Calculated properties

## ordered In0.4Ga0.6As0.6Sb0.4 in R3m, no. 160, uniaxially strained by +1.5% along [0001], zero transverse strain
r2SCAN results
E(ε) − E(0): 2.143 meV atom⁻¹
uniaxial tensile stress (negative in compression): 1.716 GPa